At the HSE06 on r2SCAN geometries level, an O atom (bonded to 1 In and 3 Ga; 2.67 Å from the defect) at an O vacancy with one H 3.2 Å away (charge -1; as H on metal; the missing O was bonded to 3 Ga; the metals nearest to the vacant site are Ga at 1.6 Å, In at 1.8 Å, Ga at 2.1 Å, Ga at 3.1 Å and Ga at 3.4 Å) in amorphous In-Ga oxide (In:Ga = 1:5) (remark: such values missed their lab check; a learned potential made the glass; metals trap two of the electrons, and in HSE06 such forms are almost never as stable as charge +1) shows a quadrupole coupling C_Q of ¹⁷O of 2.32 MHz.
At the r2SCAN with semicore states level, an O atom (bonded to 1 Ga and 2 Zn at 1.82 to 1.97 Å) in amorphous ternary oxide containing gallium and zinc in a mole ratio of 1 to 1 (non-defective cell, melt-quench realization 8) (remark: such values missed their lab check; a learned potential made the glass) shows a quadrupole coupling C_Q of ¹⁷O of 5.24 MHz.
According to r2SCAN, an O atom (bonded to 3 In and 1 Ga; 3.02 Å from the defect) at interstitial H (charge +1; as a hydroxyl; nearest metals In at 2.6 Å, Ga at 2.7 Å, In at 2.7 Å, In at 3.3 Å and In at 3.4 Å) in non-crystalline In–Ga–Zn oxide with [In]:[Ga]:[Zn] = 10:1:1 (remark: such values missed their lab check; a learned potential made the glass; includes a lasting rearrangement of the glass) has a quadrupole coupling C_Q of ¹⁷O of -3.24 MHz and a field-gradient asymmetry η of 0.69.
At the HSE06 on r2SCAN geometries level, an O atom (bonded to 2 In and 1 Ga; 2.75 Å from the defect) at interstitial H (charge +1; as a hydroxyl; nearest metals Ga at 2.2 Å, In at 2.6 Å, In at 3.0 Å, Ga at 3.1 Å and In at 3.2 Å) in amorphous ternary oxide containing indium and gallium in a mole ratio of 3 to 1 (remark: such values missed their lab check; a learned potential made the glass) shows a quadrupole coupling C_Q of ¹⁷O of 5.26 MHz.
According to r2SCAN with semicore states, an O atom (bonded to 1 In and 2 Ga at 1.81 to 2.08 Å) in non-crystalline In–Ga–Zn oxide with [In]:[Ga]:[Zn] = 1:4:1 (non-defective cell, melt-quench realization 6) (remark: such values missed their lab check; a learned potential made the glass) has a quadrupole coupling C_Q of ¹⁷O of 4.47 MHz.
According to r2SCAN, an O atom (bonded to 1 In and 4 Zn; 1.79 Å from the defect) at an O vacancy holding two H (charge +2; as one H on metal and a hydroxyl; the missing O was bonded to 2 In and 2 Zn; nearest metals Zn at 1.8 Å, In at 2.4 Å, In at 2.4 Å, Zn at 2.8 Å and Zn at 3.6 Å) in amorphous ternary oxide containing indium and zinc in a mole ratio of 1 to 5 (remark: such values missed their lab check; a learned potential made the glass; the sign means little, as η is near 1) has a quadrupole coupling C_Q of ¹⁷O of -2.53 MHz and a field-gradient asymmetry η of 0.94.
At the r2SCAN level, an O atom (bonded to 4 Zn; to 1 In and 3 Zn without the defect; 3.14 Å from the defect) at interstitial H (charge -1; as a hydroxyl; nearest metals Ga at 2.5 Å, Zn at 2.7 Å, Ga at 2.8 Å, Zn at 2.9 Å and In at 2.9 Å) in amorphous In-Ga-Zn oxide (In:Ga:Zn = 1:3:6) (remark: such values missed their lab check; a learned potential made the glass; metals trap two of the electrons, and in HSE06 such forms are almost never as stable as charge +1; includes a lasting rearrangement of the glass; the sign means little, as η is near 1) shows a quadrupole coupling C_Q of ¹⁷O of -1.80 MHz and a field-gradient asymmetry η of 0.90.
According to r2SCAN, an O atom (bonded to 3 Ga; 3.35 Å from the defect) at interstitial H (charge -1; as a hydroxyl; nearest metals Ga at 2.4 Å, Ga at 2.5 Å, Ga at 2.7 Å, Ga at 3.3 Å and Ga at 3.3 Å) in amorphous Ga2O3 (remark: such values missed their lab check; a learned potential made the glass; metals trap two of the electrons; includes a lasting rearrangement of the glass; the sign means little, as η is near 1) has a quadrupole coupling C_Q of ¹⁷O of -4.01 MHz and a field-gradient asymmetry η of 0.91.
According to LAK on r2SCAN geometries, an O atom (bonded to 3 Ga at 1.82 to 2.04 Å) in amorphous ternary oxide containing gallium and zinc in a mole ratio of 5 to 1 (non-defective cell, melt-quench realization 7) (remark: such values missed their lab check; a learned potential made the glass) has a quadrupole coupling C_Q of ¹⁷O of 4.52 MHz.
At the HSE06 on r2SCAN geometries level, an O atom (bonded to 2 Ga and 1 Zn; 3.28 Å from the defect) at an O vacancy (charge +2; the missing O was bonded to 3 In and 1 Ga; nearest metals In at 2.4 Å, In at 2.4 Å, In at 2.5 Å, Ga at 2.6 Å and Ga at 2.6 Å) in amorphous In-Ga-Zn oxide (In:Ga:Zn = 2:3:1) (remark: such values missed their lab check; a learned potential made the glass; includes a lasting rearrangement of the glass) shows a quadrupole coupling C_Q of ¹⁷O of 5.56 MHz.
According to HSE06 on r2SCAN geometries, an O atom (bonded to 3 In and 1 Ga; 3.24 Å from the defect) at interstitial H (charge +1; as a hydroxyl; nearest metals In at 2.3 Å, In at 2.5 Å, In at 2.8 Å, In at 2.8 Å and In at 2.8 Å) in amorphous ternary oxide containing indium and gallium in a mole ratio of 2 to 1 (remark: such values missed their lab check; a learned potential made the glass) has a quadrupole coupling C_Q of ¹⁷O of -2.49 MHz.
According to r2SCAN, an O atom (of a hydroxyl; neighbours Ga at 2.12 Å (which has 4 O), In at 2.15 Å (6 O), In at 2.24 Å (6 O); H at 0.978 Å; 0.98 Å from the defect) at an O vacancy holding two H (charge +2; as one H on metal and a hydroxyl; the missing O was bonded to 2 In and 2 Ga; nearest metals Ga at 2.0 Å, In at 2.3 Å, Ga at 2.3 Å, In at 3.0 Å and In at 3.3 Å) in amorphous ternary oxide containing indium and gallium in a mole ratio of 1 to 1 (remark: such values missed their lab check; a learned potential made the glass) has a quadrupole coupling C_Q of ¹⁷O of -5.29 MHz and a field-gradient asymmetry η of 0.52.
At the LAK on r2SCAN geometries level, an O atom (bonded to 1 In and 3 Zn at 1.95 to 2.18 Å) in amorphous ternary oxide containing indium and zinc in a mole ratio of 1 to 2 (non-defective cell, melt-quench realization 6) (remark: such values missed their lab check; a learned potential made the glass) shows a quadrupole coupling C_Q of ¹⁷O of -1.42 MHz.
At the HSE06 on r2SCAN geometries level, an O atom (bonded to 1 In, 2 Ga and 1 Zn; 2.69 Å from the defect) at an O vacancy holding one H (charge +1; as H on metal; the missing O was bonded to 1 Ga and 3 Zn; nearest metals Zn at 1.9 Å, Zn at 1.9 Å, Ga at 2.4 Å, Zn at 3.0 Å and Ga at 3.4 Å) in amorphous In-Ga-Zn oxide (In:Ga:Zn = 1:3:2) (remark: such values missed their lab check; a learned potential made the glass; the sign means little, as η is near 1) shows a quadrupole coupling C_Q of ¹⁷O of 3.01 MHz.
At the LAK on r2SCAN geometries level, an O atom (bonded to 3 Ga; 2.85 Å from the defect) at an O vacancy holding one H (charge -1; as H on metal; the missing O was bonded to 2 Ga and 1 Zn; nearest metals Ga at 1.7 Å, Zn at 2.0 Å, Ga at 2.5 Å, Zn at 3.0 Å and Ga at 3.1 Å) in amorphous ternary oxide containing gallium and zinc in a mole ratio of 2 to 1 (remark: such values missed their lab check; a learned potential made the glass; metals trap two of the electrons) shows a quadrupole coupling C_Q of ¹⁷O of 4.78 MHz.
According to HSE06 on r2SCAN geometries, an O atom (bonded to 1 In and 2 Ga; 2.91 Å from the defect) at an O vacancy (charge 0; the missing O was bonded to 2 In and 1 Ga; nearest metals Ga at 1.4 Å, In at 2.1 Å, In at 2.5 Å, Ga at 2.9 Å and Ga at 3.3 Å) in amorphous ternary oxide containing indium and gallium in a mole ratio of 1 to 2 (remark: such values missed their lab check; a learned potential made the glass) has a quadrupole coupling C_Q of ¹⁷O of 4.72 MHz.
At the LAK on r2SCAN geometries level, an O atom (bonded to 3 In and 1 Zn at 2.13 to 2.17 Å) in amorphous In-Ga-Zn oxide (In:Ga:Zn = 3:2:1) (defect-free, quenched sample 3) (remark: such values missed their lab check; a learned potential made the glass) shows a quadrupole coupling C_Q of ¹⁷O of -2.26 MHz.
At the r2SCAN with semicore states level, an O atom (bonded to 4 Zn at 1.92 to 2.07 Å) in amorphous ternary oxide containing gallium and zinc in a mole ratio of 1 to 2 (non-defective cell, melt-quench realization 6) (remark: such values missed their lab check; a learned potential made the glass; the sign means little, as η is near 1) shows a quadrupole coupling C_Q of ¹⁷O of -1.56 MHz.
According to HSE06 on r2SCAN geometries, an O atom (bonded to 2 In and 1 Ga; 3.60 Å from the defect) at an O vacancy with one H 2.1 Å away (charge -1; as H on metal; the missing O was bonded to 2 In and 1 Ga; the metals nearest to the vacant site are Ga at 1.5 Å, In at 1.7 Å, In at 2.3 Å, Ga at 3.8 Å and In at 3.9 Å) in non-crystalline In–Ga–Zn oxide with [In]:[Ga]:[Zn] = 2:1:1 (remark: such values missed their lab check; a learned potential made the glass; metals trap two of the electrons, and in HSE06 such forms are almost never as stable as charge +1) has a quadrupole coupling C_Q of ¹⁷O of 3.94 MHz.
According to r2SCAN, an O atom (bonded to 1 In, 1 Ga and 2 Zn; 3.62 Å from the defect) at an O vacancy holding one H (charge -1; as H on metal; the missing O was bonded to 1 In and 3 Zn; nearest metals In at 1.6 Å, Zn at 2.0 Å, Zn at 2.0 Å, Zn at 2.2 Å and Zn at 3.1 Å) in amorphous In-Ga-Zn oxide (In:Ga:Zn = 2:1:3) (remark: such values missed their lab check; a learned potential made the glass; it may ionize in a larger cell; metals trap two of the electrons, and in HSE06 such forms are almost never as stable as charge +1) has a quadrupole coupling C_Q of ¹⁷O of 4.25 MHz and a field-gradient asymmetry η of 0.44.
At the r2SCAN level, an O atom (bonded to 1 In, 1 Ga and 1 Zn; to 1 In, 1 Ga and 2 Zn without the defect; 3.26 Å from the defect) at an O vacancy (charge +2; the missing O was bonded to 1 In, 1 Ga and 2 Zn; nearest metals Zn at 1.5 Å, Ga at 2.3 Å, In at 2.4 Å, Ga at 3.2 Å and Zn at 3.3 Å) in amorphous InGaZnO4 of low density (5.53 g/cm³) (remark: such values missed their lab check; a learned potential made the glass) shows a quadrupole coupling C_Q of ¹⁷O of 5.23 MHz and a field-gradient asymmetry η of 0.17.
At the LAK on r2SCAN geometries level, an O atom (bonded to 1 In and 3 Zn; 3.40 Å from the defect) at an O vacancy with one H 3.9 Å away (charge -1; as H on metal; the missing O was bonded to 1 In and 3 Zn; the metals nearest to the vacant site are Zn at 1.5 Å, Zn at 1.7 Å, Zn at 1.8 Å, Zn at 2.6 Å and Zn at 2.9 Å) in amorphous ternary oxide containing indium and zinc in a mole ratio of 1 to 3 (remark: such values missed their lab check; a learned potential made the glass; metals trap two of the electrons, and in HSE06 such forms are almost never as stable as charge +1) shows a quadrupole coupling C_Q of ¹⁷O of -2.30 MHz.
At the LAK on r2SCAN geometries level, an O atom (bonded to 4 In at 2.15 to 2.22 Å) in amorphous ternary oxide containing indium and zinc in a mole ratio of 5 to 1 (non-defective cell, melt-quench realization 7) (remark: such values missed their lab check; a learned potential made the glass; the sign means little, as η is near 1) shows a quadrupole coupling C_Q of ¹⁷O of -1.13 MHz.